Simulation summary

Rh4Ni5 (I4/mmm) | PBEsol | formation enthalpy: 0.05 eV/atom
La3Cu2Zn4 (C2/m) | PET-MAD-S 1.6 (machine-learned potential) | formation enthalpy: -0.34 eV/atom
ordered Pb2Se2.5S0.5 (C2/m) | LDA (remark: doubtful: it includes the strain energy of another functional's geometry) | formation enthalpy: -0.30 eV/atom
Sr3Bi2Se6 (R-3m) | r2SCAN+D3(BJ) | formation enthalpy: -1.48 eV/atom
Pu4YCo3 (I4/mcm) | PBEsol (remark: doubtful) | formation enthalpy: -0.10 eV/atom
PtCu (Pm-3m) | vdW-DF3-opt1 (remark: doubtful: it includes the strain energy of another functional's geometry) | formation enthalpy: -0.09 eV/atom
La3NbSb5 (P63/mcm) | r2SCAN (remark: doubtful: it includes the strain energy of another functional's geometry) | formation enthalpy: -1.05 eV/atom
AgAu2Fe4 (Cmmm) | PET-OMat-S (machine-learned potential) | formation enthalpy: 0.20 eV/atom
Na2CdPb (Cmcm) | PBEsol | formation enthalpy: -0.14 eV/atom
Ag3SeH (Pm-3m) | r2SCAN | formation enthalpy: 0.10 eV/atom
ordered Ba0.25Ca0.75O (Cmmm) | MACE-MPA-0 (machine-learned potential) | formation enthalpy: -2.86 eV/atom
Ti4Mn3Rh (P4/mmm) | LDA (remark: doubtful: it includes the strain energy of another functional's geometry) | formation enthalpy: -0.45 eV/atom
MnCo5Tl6 (Cmmm) | PBEsol | formation enthalpy: 0.57 eV/atom
YZrSbO6 (P-31c) | rSCAN (remark: doubtful: it includes the strain energy of another functional's geometry) | formation enthalpy: -3.00 eV/atom
MgLa2CoCd (P4/mmm) | mBEEF | formation enthalpy: -0.23 eV/atom
Au4MnNiGe2S8 (Amm2) | PBEsol | formation enthalpy: -0.15 eV/atom
FeNi6 (R-3m) | PBEsol | formation enthalpy: 0.00 eV/atom
NiAu5Ag2 (I4/mmm) | LDA | formation enthalpy: 0.00 eV/atom
FeCo7 (Pmmm) | BLYP (remark: doubtful: it includes the strain energy of another functional's geometry) | formation enthalpy: 0.03 eV/atom
Ba2SbTaO6 (C2/m) | PBEsol | formation enthalpy: -2.64 eV/atom
Zr3Ti3Sn2Si (P-62m) | LDA (remark: doubtful: it includes the strain energy of another functional's geometry) | formation enthalpy: -0.67 eV/atom
Ca2BiTaO6 (C2/m) | PBEsol | formation enthalpy: -2.58 eV/atom
In3B2As4Sb (Cm) | BEEF-vdW (remark: doubtful: it includes the strain energy of another functional's geometry) | formation enthalpy: 0.13 eV/atom
barium metasilicate (R-3m) | BLYP | formation enthalpy: -2.86 eV/atom [observed: BaSiO3 (P212121): formation enthalpy = -1623.6 kJ/mol (298 K)]
LaAg3Al2 (P6/mmm) | PET-MAD-S 1.6 (machine-learned potential) | formation enthalpy: -0.30 eV/atom
NbIrSi (Pnma) | HSE06 | formation enthalpy: -1.04 eV/atom
LiSe8 (Cm) | HSE06 (remark: doubtful: it includes the strain energy of another functional's geometry) | formation enthalpy: -0.01 eV/atom
Hf2ZrGe2 (P4/mbm) | HSE06 | formation enthalpy: -0.81 eV/atom
Ru2MoAl7Co (Cm) | r2SCAN | formation enthalpy: -0.45 eV/atom
PbCdSe2 (Amm2) | LDA (remark: doubtful: it includes the strain energy of another functional's geometry) | formation enthalpy: -0.33 eV/atom
Fe5Te4 (I4/m) | MACE-MPA-0 (machine-learned potential) | formation enthalpy: -0.05 eV/atom
SrPtSn2Ge (I4mm) | PET-OMat-S (machine-learned potential) | formation enthalpy: -0.62 eV/atom